Calculated properties

compound & symmetry & case & experimental value & method & remark & result \\
\hline
In2GaP3 & I-4m2 & (100) surface, 8.1 Å film & - & HSE06@PBE & - & theoretical smallest direct gap 2.033 eV \\
AlN & - & sulfur atom occupying a nitrogen lattice site (SN), site fraction 1/18 & - & LDA & - & substitution energy 4.77 eV \\
MnV2O6 & C2/m & neutral O interstitial, 27-atom cell & - & PBEsol & - & largest shift of a host atom 0.517 Å \\
Ge2TeSe & Pmc21 & - & - & vdW-DF-cx & - & theoretical band gap 0.39 eV \\
HfAl3 & C2/m & Ti substituting for Hf, 1 in 8 & - & PBEsol & - & density of states within about 0.4 eV of the Fermi level 0.283 states/eV per atom \\
Cd2As3I & C2/c & Te substituting for I, 1 in 6 & - & PBEsol & - & theoretical widest gap near the Fermi level 0.672 eV; theoretical gap between filled and empty levels 0.000 eV \\
Ca4Al6O12S & I-43m & neutral Al vacancy, 46-atom cell, from the pure elements & - & PBE & - & defect formation energy 12.62 eV \\
GaAl2P3 & Imm2 & (100) surface, 3.9 Å film & - & r2SCAN & doubtful: it includes the strain energy of another functional's geometry & surface energy 0.79 J/m² \\
rhombohedral ordered Mg$_{0.8}$Zn$_{0.2}$O & R$\bar{3}$m, rhombohedral & - & - & mBJ & - & theoretical widest gap near the Fermi level 5.354 eV; theoretical gap between filled and empty levels 5.354 eV \\
cubic SrTiO$_3$ & - & - & band gap 3.2 eV (298 K) & PBE & - & theoretical widest gap near the Fermi level 1.755 eV; theoretical gap between filled and empty levels 1.755 eV \\
tetragonal Al$_3$Sn & I4/mmm, tetragonal & - & - & PBEsol & - & volume 19.0 Å³ per atom \\
rhombohedral C & R$\bar{3}$, rhombohedral & - & C (diamond, Fd-3m): smallest direct gap 7.4 eV (single crystal, 300 K, type IIa, optical) & WC & - & theoretical smallest direct gap 4.733 eV \\
wurtzite ZnSe (10$\bar{1}$0) surface & - & 14.0 Å thick & ZnSe (F-43m): surface energy 0.6 J/m² ((110) face, fracture energy, fracture experiments) & PET-OMAD-S (machine-learned potential) & - & surface energy 0.35 J/m² \\
MgZn2O3 & Imm2 & - & - & revPBE & doubtful: it includes the strain energy of another functional's geometry & energy of formation -1.67 eV per atom \\
monoclinic Ru$_5$Rh (100) surface & C2/m, monoclinic & 13.1 Å thick & - & r2SCAN & doubtful: it includes the strain energy of another functional's geometry & surface energy 2.74 J/m² \\
orthorhombic ordered AlP$_{0.25}$As$_{0.75}$ & Amm2, orthorhombic & - & - & PBEsol & - & lattice constant a 3.979 Å; lattice constant b 7.959 Å; lattice constant c 11.26 Å; density 3.388 g/cm³; mean distance to the nearest neighbour 2.417 Å; mean distance from Al to its 4 nearest neighbours 2.437 Å \\
hexagonal YRu$_3$AlSi & P$\bar{6}$m2, hexagonal & lutetium atom occupying an yttrium lattice site (LuY), site fraction 1/6 & - & PBEsol & - & lattice constant a 5.470 Å; lattice constant c 3.727 Å; mean distance from the doped site to its 20 nearest neighbours 3.291 Å; change in volume per atom -0.242 % \\
monoclinic NiCuAl (010) surface & Cm, monoclinic & 5.5 Å thick & - & AM05 & doubtful: it includes the strain energy of another functional's geometry & surface energy 2.12 J/m² \\
trigonal ScGe$_2$SbTe$_5$ & P3m1, trigonal & magnesium atom occupying a scandium lattice site (MgSc), site fraction 1/4 & - & rev-vdW-DF2 & - & lattice constant a 4.216 Å; lattice constant c 16.94 Å; mean distance from the doped site to its 6 nearest neighbours 2.976 Å; change in volume per atom -0.553 % \\
CaH2O2 & P-3m1 & sheet, 1 layer & - & r2SCAN+D3(BJ) & - & ionization potential 5.21 eV \\
trigonal AuCoAs$_2$ (11$\bar{2}$0) surface & P$\bar{3}$m1, trigonal & 5.8 Å thick & - & PBE & - & work function 4.91 eV \\
hexagonal TiSeTe & P$\bar{6}$m2, hexagonal & niobium atom occupying a titanium lattice site (NbTi) (next to 6 Se), dopant: Nb, 25% & - & r2SCAN & - & density of states within about 0.4 eV of the Fermi level 0.595 states/eV per atom \\
TiAl & P-6m2 & (11-20) surface, 4.3 Å film & - & PET-OMAD-S (machine-learned potential) & - & surface energy 1.67 J/m² \\
orthorhombic SnS$_2$ & Pbcn, orthorhombic & - & - & PBE & - & volume 23.2 Å³ per atom \\